First-principles data

tetragonal Ta2Ti3N6 (#119), ion: Cu, by: interstitial by the learned potential PET-MAD (on structures that it relaxed and DFT didn't) → Cu interstitial migration energy E_m (machine learning interatomic potential) 0.49 eV
TaOsSi (Pnma), ion: Cu, by: interstitial, directions: 1 by a learned potential (on structures that it relaxed and DFT didn't) → Cu interstitial migration energy E_m (machine learning interatomic potential) 1.55 eV